Calculations on Ba$_7$SrLa$_{16}$Cu$_4$Pt$_4$O$_{40}$ [C2/m] with r²SCAN+U (remark: the magnetic order is undecided) yield a largest site-resolved magnetic moment of 0.63 μB, a saturation magnetic polarisation J$_s$ of 0.04 T and an energy gain of the FM state over the most stable alternative spin configuration of 0.0 meV per magnetic atom.